Simulation summary

monoclinic W3MoS7Se (Pm), Cl_S defect (site 6 of 7), 1 of 28 replaced / r2SCAN+rVV10 / lattice parameter a 5.512 Å / unit-cell parameter b 3.184 Å / cell length c 12.55 Å / average distance from the impurity site to the 3 nearest atoms 2.493 Å / change in cell volume per atom -0.446 %
SrPbZr3O8 (Cm) / MACE-MPA-0 (machine-learned potential) / bulk modulus K 94 GPa
tetragonal Ba4Zr3O10 (I4/mmm) / r2SCAN / lattice parameter a 4.205 Å / cell length c 30.25 Å
GaAl2As2Sb (Imm2), (010) surface, 12.4 Å film / HSE06 / avg. NN distance r_NN 2.487 Å / extent of the slab's atomic coordinates along the surface normal 10.82 Å / closest atom–atom distance 2.446 Å
orthorhombic Mg2YIn3 (Cmmm) / PBEsol / mean density of states in a window of roughly ±0.2 eV centred on E_F 0.424 states/eV per atom / Voigt–Reuss–Hill shear modulus 34.98 GPa / VRH Young's modulus 86.76 GPa / Poisson's ratio (Voigt–Reuss–Hill average) 0.240 / longitudinal wave speed c_L in a polycrystal 4.199 km/s / polycrystalline shear wave velocity 2.455 km/s
monoclinic ordered Sn0.25Ge0.75(1 0 0) slab (P2/m), film thickness: 13.6 Å, termination: H / WC / mean density of states in a window of roughly ±0.2 eV centred on E_F 0.025 states/eV per atom
karrooite (magnesium dititanate), Ir_Ti defect, 1 of 12 replaced / PBEsol / total spin moment per cell 1 μ_B / largest local spin magnetic moment μ_spin 0.483 μ_B
hexagonal Ga2AlN2P (P6_3mc) / r2SCAN / mean density of states in a window of roughly ±0.4 eV centred on E_F 0.041 states/eV per atom